Calculated properties

## monoclinic RbLiPbCl₄ (space group P2₁/m)
r²SCAN+rVV10 results
convex hull distance ΔE_hull: 37 meV/atom
E_coh per atom: 3.41 eV atom⁻¹
density: 3.88 g cm⁻³
formation enthalpy with spin-orbit coupling: -1.823 eV atom⁻¹